Task: estimate the HSE06+D3 result for InGaS₃ (indium gallium sulfide) [No. 36] ((010) in-plane biaxial strain of -0.75%).
Answer: atomic volume 22 Å3/atom

Q: What does PBEsol give for BeMgGe₂P₄ [No. 82] ((001) in-plane biaxial strain of -3.6%, no out-of-plane cell relaxation)?
A: The strain energy per atom is 29.57 meV atom⁻¹ and the ⟨σ_∥⟩ (tension positive) is -7.271 GPa.